{"compound": "the gas-phase reaction Y(OMe)3 + H2O → Y(OH)(OMe)2 + MeOH", "method": "PBE0-D3(BJ)", "remark": "not checked against measurements", "heat of reaction at 298 K (ΔH, negative if exothermic) [kJ mol⁻¹]": 6.6, "ΔrS(298 K, 1 bar) [J/(mol K)]": 5}
{"compound": "gas-phase formation of SiCl₃I and H₂ from SiHCl₃ and HI by protonolysis", "method": "ωB97M-V//ωB97X-D3(BJ)", "heat of reaction ΔH at 298 K [kJ mol⁻¹]": -53.8, "ΔG of reaction at 100 °C and 1 bar [kJ mol⁻¹]": -43.4, "ΔG of reaction at 200 °C and 1 bar [kJ mol⁻¹]": -40.8, "ΔG of reaction at 300 °C and 1 bar [kJ mol⁻¹]": -38.4, "ΔG of reaction at 400 °C and 1 bar [kJ mol⁻¹]": -36.2}